At the MACE-MPA-0 (machine-learned potential) level, ordered HgS0.5Se0.5 (Pmmn, no. 59) (remark: without LO-TO splitting) shows a highest-frequency Γ mode without LO–TO splitting of 192 cm^-1.

According to MACE-MPA-0 (machine-learned potential), LiIrPb2O6 (R3, no. 146) (remark: doubtful: it relaxed to a cell whose proportions differ from the given one's by over 8%; without LO-TO splitting) has a highest-frequency Γ mode without LO–TO splitting of 544 cm^-1.

At the DFT-LDA level, K2SeCl4I2 (I4/mmm, no. 139) (remark: without LO-TO splitting) shows a highest-frequency Γ mode without LO–TO splitting of 293 cm^-1.

At the rVV10 level, C26H18Se2 (P-1, no. 2) (under 2 GPa pressure) (remark: without LO-TO splitting) shows a highest-frequency Γ mode without LO–TO splitting of 3169 cm^-1.